DFT results

r2SCAN gives Cu₆Zn₇Al₄Se₁₆ in P1, #1 a bulk modulus B0 of 68 GPa.
r²SCAN+rVV10 predicts that CsHf2OTe2 in P4/mmm has a bulk modulus B0 of 51 GPa.
r²SCAN+rVV10 predicts that ThCr2Si2-type LaIr₂Si₂ has a net magnetic moment μ of 0.00 μB/atom.
r2SCAN predicts that a (2 1 0)-oriented surface of L21 Co₂FeGa has a WF of 4.33 eV.
r²SCAN+rVV10 predicts that a (0001)-oriented surface of Y₄As₂Te₃ in P3̄m1, #164 has an ionization energy of 6.20 eV.
r2SCAN gives Sm₆Ge₂RuS₁₄ in P2₁, #4 a density of 5.30 g/cm3 and a decomposition energy (negative if stable) of -1 meV/atom.
the study of a defect in DD-RSH-CAM (with r²SCAN's lattice and size correction) gives H in an interstitial position (Hᵢ) in Na₃Cd₂SbO₆ in C2/m, #12 a DD-RSH-CAM formation energy of H_i⁺ at the VBM referenced to H₂ gas of -2.79 eV.
r2SCAN gives MnNi₃Si₈ in Pm3̄m, #221 a volume per atom of 13.0 Å³ per atom.
r2SCAN gives a (1 2 1)-oriented surface of orthorhombic perovskite barium cerium oxide in Pnma, #62 a surface energy σ of 0.89 J m-2.
r²SCANh gives Y₄Ta₁₁ReO₃₆ in P1, #1 a volume per atom of 12.3 Å³ per atom.
r2SCAN predicts that a (101̄0)-oriented surface of TiSi₁₅C₁₆ in P3m1, #156 (remark: on the TiSi3C4 side of (10−10), C next to Ti, H to C) has a r2SCAN final-state (FS) energy of CH₄ split into neighbouring adsorbates of -1.23 eV.
r2SCAN predicts that Ti₄Ta₂C₄Sb₃ in P6̄m2, #187 has an E_form of -0.74 eV atom⁻¹.